Calculations on a sheet of WMoTe4 [C2/m] (1 layer) with rev-vdW-DF2 yield an E_vac − E_VBM of 5.00 eV. Calculations on orthorhombic ordered Sn0.0625Ge0.0625Si0.875 [Amm2] with PBE yield an average distance d_avg from Sn to the 4 nearest atoms of 2.560 angstrom. With PBE+D3(BJ), we obtain for a sheet of Sn2PtS4Se2 [C2/m] (1 layer) an E_vac − E_VBM of 6.21 eV. Calculations on hexagonal ZrN [P63/mmc] with r²SCAN yield a D(E) averaged from about 0.4 eV below to about 0.4 eV above EF of 0.258 states/eV per atom. Measurements on BaPb3 (R-3m) find a formation enthalpy of -42 kcal/mol (298 K). Calculations on BaPb3 [R-3m] with PBE yield a ΔHf of -0.39 eV atom⁻¹. With LDA, we obtain for TiCo [Pm-3m] (remark: doubtful) a D(E) averaged from about 0.2 eV below to about 0.2 eV above EF of 1.357 states/eV per atom, an average Fermi velocity of 3.274 10⁵ m/s and a largest on-site spin moment of 0.000 μ_B. Calculations on monoclinic YNbO4 [P21] with PBE yield a bulk modulus B0 of 134 GPa. Calculations on monoclinic SrHf5 [P2/m] with r²SCAN yield a D(E) averaged from about 0.2 eV below to about 0.2 eV above EF of 1.145 states/eV per atom. With PBE, we obtain for selenium on the bromine site (Se_Br) (site 2 of 2) in trigonal Li3Cl2Br [P3m1] (substituted fraction x = 1/8) a net μ_spin per cell of 1 μ_B and a largest on-site spin moment of 0.337 μ_B. Calculations on gold on the lead site (Au_Pb) (site 1 of 2) in monoclinic Pb4SnSe5 [C2/m] (substituted fraction x = 1/12) with PBEsol yield a ΔE_sub of 1.86 eV. With HSE06, we obtain for zinc-blende TiC(110) (film 6.7 angstroms in thickness) an E_vac − E_VBM of 4.12 eV. With PET-MAD-S 1.6 (machine-learned potential), we obtain for orthorhombic HfZr2CN2 [Imm2] a mean atomic volume of 12.3 Å^3/atom. With PBEsol, we obtain for orthorhombic MgZnSiS4 [Imma] a ΔHf of -0.78 eV atom⁻¹. Calculations on orthorhombic AuCuSn8 [C222] with PBEsol yield a ΔHf of -0.07 eV atom⁻¹. With PBEsol, we obtain for cubic ordered Rb0.75Na0.25 [Fm-3m] (remark: doubtful) a ΔE_mix vs. Im-3m Rb and Im-3m Na of 26.05 meV per atom. With r²SCAN, we obtain for monoclinic PdNi3Si4(010) [P21/m] (film 8.5 angstroms in thickness) a D(E) averaged from about 0.2 eV below to about 0.2 eV above EF of 0.357 states/eV per atom.